gaseous xenon difluoride (XeF2), Xe atom (bonded to 2 F), gas phase, single molecule
functional: r²SCAN+rVV10
bonded Xe–F distance: 1.99 Å